compound & functional & band gap used in the calculation (HSE06 with spin-orbit coupling) [eV] \\
\hline
corundum-type In$_{2}$S$_{3}$ & r2SCAN's bands fitted to HSE06's (with spin-orbit coupling) & 1.47 \\